Computed values

With r2SCAN, we obtain for tungsten at the aluminum position in AlAs (charge state +1, 2 unpaired electrons) a diagonal element of the isotropic on-site force-constant matrix of W of 16.6 eV/Å².
With HSE06, we obtain for tungsten at the indium position in bixbyite In2O3 (indium site of C2 point symmetry, defect with charge +3 e) a W self-force constant along the softest principal axis of 37.0 eV/Å², an on-site force constant of W along the intermediate principal axis of 42.0 eV/Å² and an on-site IFC of W (stiffest axis) of 49.3 eV/Å².
Calculations on W on Hf's site in monoclinic HfO2 [P21/c] (charge +2) with r2SCAN yield a W self-force constant along the softest principal axis of 35.9 eV/Å², an on-site force constant of W along the intermediate principal axis of 37.8 eV/Å² and an on-site IFC of W (stiffest axis) of 39.6 eV/Å².
With PBEsol, we obtain for tungsten at the gallium position in GaP (defect charge of -1) (remark: from a small supercell, whose images affect the defect strongly) a diagonal element of the isotropic on-site force-constant matrix of W of 23.3 eV/Å².
Calculations on an interstitial tungsten atom in 4H-SiC (neutral defect in the 4H polytype) with HSE06 (remark: from a small supercell, whose images affect the defect strongly) yield a W self-force constant along the softest principal axis of 28.3 eV/Å², an on-site force constant of W along the intermediate principal axis of 53.9 eV/Å² and an on-site IFC of W (stiffest axis) of 53.9 eV/Å².
With r2SCAN, we obtain for tungsten at the silicon position in zinc-blende Ge0.5Si0.5 (chemically ordered model, uncharged defect, 2 unpaired e⁻) a diagonal element of the isotropic on-site force-constant matrix of W of 16.2 eV/Å².
Calculations on substitutional tungsten in Si (charge-neutral, N↑ − N↓ = 2) with PBEsol (remark: from a small supercell, whose images affect the defect strongly) yield a diagonal element of the isotropic on-site force-constant matrix of W of 16.1 eV/Å².
With HSE06, we obtain for tungsten at the gallium position in ZnInGaO4 [R3m, #160] (ordered cell, defect charge +3) (remark: its small supercell probably lowers the symmetry) a W self-force constant along the softest principal axis of 41.7 eV/Å², an on-site force constant of W along the intermediate principal axis of 59.1 eV/Å² and an on-site IFC of W (stiffest axis) of 59.1 eV/Å².
With HSE06, we obtain for tungsten at the boron position in zinc-blende BP (charge state +1, 2 unpaired electrons) (remark: from a small supercell, whose images affect the defect strongly) a diagonal element of the isotropic on-site force-constant matrix of W of 26.9 eV/Å².